| Crystal | Symmetry | Method | Density [g/cm³] | Mean distance to the nearest neighbour [Å] | Lattice constant a [Å] | Lattice constant b [Å] | Lattice constant c [Å] | Mean distance from Hf to its 6 nearest neighbours [Å] |
|---|---|---|---|---|---|---|---|---|
| HfO8Ti2Zr | Pmmm | DFT (PBE) | 5.765 | 2.018 | 3.123 | 6.729 | 6.764 | 2.069 |